Calculated properties

The (11-20) surface plane of CuCs5Sb2 in R-3m (6.3 Å thick) was studied in LDA, where its conduction band minimum below the vacuum level equals 0.4 eV. The (001) surface plane of CuRbTe3 in C2/c (3.8 Å thick) was studied in vdW-DF3-opt2, where its conduction band minimum below the vacuum level equals 4.2 eV. The (010) surface of Cd3HgS3Se in Cm (10.4 Å film) was studied in r2SCAN, where its conduction band minimum below the vacuum level equals 4.4 eV. The (001) surface plane of MgBaS2 in Pnma (6.9 Å thick) was studied in r2SCAN, where its conduction band minimum below the vacuum level equals 3.4 eV. In the lab, SnTe (cubic, Fm-3m) shows an electron affinity of 4.5 eV (298 K). Within r2SCAN+rVV10, a two-dimensional crystal of tin(II) telluride in Pnma (thickness of 3 layers) is found to have a conduction band minimum below the vacuum level of 3.7 eV. The (100) surface plane of AlBaSiF in P4/nmm (4.2 Å thick) was studied in r2SCAN, where its conduction band minimum below the vacuum level equals 3.1 eV. Within PBEsol, the (010) surface of ScAgF4 in P21/c (5.2 Å film) is found to have a conduction band minimum below the vacuum level of 3.4 eV. Within SCAN, a two-dimensional crystal of PdN2O6 is found to have a conduction band minimum below the vacuum level of 5.3 eV. The (010) surface plane of silicon in P21/m (9.6-Å-thick slab passivated with hydrogen) was studied in PBEsol, where its conduction band minimum below the vacuum level equals 3.3 eV. The (100) surface plane of SrGeV2O8 in C2/m (8.4 Å thick) was studied in HSEsol, where its conduction band minimum below the vacuum level equals 5.0 eV. Within r2SCAN, the (110) surface plane of InLaOSe2 in Aem2 (10.6 Å thick) is found to have a conduction band minimum below the vacuum level of 3.7 eV. The (001) surface of MgSnGe2O6 in C2/c (5.4 Å film) was studied in r2SCAN, where its conduction band minimum below the vacuum level equals 2.6 eV. The (001) surface of CaPbO3 in Pnma (8.5 Å film) was studied in r2SCAN, where its conduction band minimum below the vacuum level equals 5.3 eV. A two-dimensional crystal of SnZr4Se10 in C2/m (thickness of 2 layers) was studied in r2SCAN+rVV10, where its conduction band minimum below the vacuum level equals 5.5 eV. Within PBEsol, the (101) surface plane of Rb2TeO2F4 in I4/m (5.1 Å thick) is found to have a conduction band minimum below the vacuum level of 2.8 eV. Within HSE06, the (010) surface of In2AlSb3 in Imm2 (13.5 Å film) is found to have a conduction band minimum below the vacuum level of 3.7 eV. The (110) surface plane of CaRa2SeO6 in Fm-3m (5.9 Å thick) was studied in PBEsol, where its conduction band minimum below the vacuum level equals 3.1 eV. Within HSE06, a two-dimensional crystal of PbInClI2 in Cmcm (thickness 1 layer) is found to have a conduction band minimum below the vacuum level of 3.1 eV. Within rMS-RPBEl, the (010) surface of Ba2SrWO6 in C2/m (12.0 Å film) is found to have a conduction band minimum below the vacuum level of 1.7 eV. A (110) film of BeSnSb2 (about 11 Å thick (on the ordered crystal's own axes), with P for the outermost Sb) was studied in HSE06, where its conduction band minimum below the vacuum level equals 4.6 eV. Within r2SCAN+rVV10, the (100) surface of NaMg2AlS4 in I-42m (6.0 Å film) is found to have a conduction band minimum below the vacuum level of 3.5 eV. When SnS (Pnma) is measured, the electron affinity is 3.65 eV (single crystal, 300 K, XPS and IPES). The (001) surface plane of tin monosulfide in P212121 (8.3 Å thick) was studied in HSE06, where its conduction band minimum below the vacuum level equals 3.5 eV. The (100) surface of Cu2GeSTe2 in Imm2 (6.2 Å film) was studied in r2SCAN+SOC, where its conduction band minimum below the vacuum level equals 4.9 eV. Within r2SCAN, the (100) surface plane of barite-type barium chromate (4.5 Å thick) is found to have a conduction band minimum below the vacuum level of 3.8 eV.